With r2SCAN+rVV10, we obtain for CaO2 [C2/c] (remark: doubtful: it includes the strain energy of another functional's geometry) a ΔE (vs. Immm phase) of -25.17 meV/atom.